First-principles data

According to r²SCAN-D4//ωB97X-D3(BJ), the gas-phase dissociative electron attachment e⁻ + BMe3(AsH3) → BMe2(AsH3)⁻ (rearranged) + CH3 (remark: not checked against measurements) has a thermochemical threshold energy at 0 K of 0.35 eV.